DFT results

polar orthorhombic Hf0.5Zr0.5O2 (Pca2₁) with N on 3.12% of anion sites, charge-compensated by vacancies on 1.56% of O sites, (111) film at +2% biaxial strain, one quasi-random Hf16Zr16O61N2 cell, uniform polarization reversal with oxygen crossing the cation planes, through Pbcm / PBEsol (remark: not checked against measurements) / polarisation switching barrier: 175.6 meV per formula unit / energy of the polarization-reversed state with respect to the starting state, for a fixed dopant arrangement: 11.2 meV per formula unit / P_s along c (ΔP/2): 70.1 μC/cm2
Ta4N3 (space group I4/mmm), Ti migration by the interstitial mechanism, vacancy-ordered rock-salt structure / r2SCAN / QTAIM (Bader) net atomic charge of Ti at the saddle point: 1.40 e / μ(Ti) at the transition state: 0 Bohr magnetons / relaxation volume at the saddle point: 17.9 Å^3 / minimum Ti-N distance at the transition state: 2.09 Å